Calculations on CoGa3Zr4 in Pmm2, orthorhombic with PET-OMat-S (machine-learned potential) (remark: without LO-TO splitting) yield a highest phonon wavenumber at q = 0 (without LO–TO splitting) of 256 cm⁻¹.

Calculations on CNb2Si2Y2 in C2/m, monoclinic with PET-OMat-S (machine-learned potential) (remark: without LO-TO splitting) yield a highest phonon wavenumber at q = 0 (without LO–TO splitting) of 667 cm⁻¹.